Calculated properties

1. RuNiSi₂ (No. 31), (010) slab, 10.9 Å film: SevenNet-0 (machine-learned potential) surface energy γ 1.83 J/m2
2. Hg₂ZnTe₃ (No. 44), (010) slab, 6.9 Å film: PBE+D3 surface energy γ 0.29 J/m2
3. Ta₃Ni₂Si (No. 227), neutral Si monovacancy (V(Si)), 24-atom cell: r2SCAN DOS within ~0.4 eV of EF 0.802 states/eV per atom
4. SnGeO₄ (No. 14), (010) slab, 7.0 Å film: HSE06@PBE calculated smallest direct gap 3.236 eV
5. CsCNS (No. 62), (100) slab, 11.9 Å film: revTPSS valence band maximum below the vacuum level 5.58 eV
6. Y₂TaNbO₈ (No. 5), neutral Nb monovacancy (V(Nb)), 48-atom cell: r2SCAN net spin magnetic moment per cell 5 μ_B, maximum local spin moment 1.292 μ_B
7. 4H-SiC (P63mc), (10-10) surface, 8.0 Å film, hydrogen-capped: HSE06@PBE valence band maximum below the vacuum level 5.62 eV
8. Mg₂SSe (No. 115), Te atom occupying a Se lattice site (Te(Se)), 1 in 8: PBE calculated largest Eg near the Fermi energy 2.420 eV, calculated gap between the highest occupied and lowest unoccupied levels 2.420 eV
9. Ba2ZrHfO6 (P4/mmm), neutral Ba vacancy, 30-atom cell: PBE average outward breathing displacement of the defect's nearest neighbours 0.085 Å, max. displacement of host atoms 0.111 Å
10. rutile HfO₂ (No. 136), (100) slab, 9.7 Å film: PBE surface energy γ 1.22 J/m2
11. Ga₃AlIn₂N₆ (No. 157): PBEsol CBM effective mass 0.14 m_0
12. GaAlSb₂ (No. 160), (11-20) slab, 13.0 Å film: HSE06@PBE calculated band gap 1.09 eV
13. CuSn3O4 (Pmm2), sheet, 1 layer: r2SCAN+rVV10 cleavage energy Ecl 0.39 J/m2
14. FeAlGaF9 (P3m1): PBE (remark: doubtful: the cell and its end members may not have kept one structure) alloy formation enthalpy from the P-3m1 parent compounds FeAl₂F₉ and FeGa₂F₉ 1.823 meV/atom
15. Pd₄S (No. 114), (100) slab, 7.7 Å film: PET-MAD-S 1.6 (machine-learned potential) surface energy γ 1.42 J/m2
16. La₃YAl₄O₁₂ (No. 229): r2SCAN CBM effective mass 0.54 m_0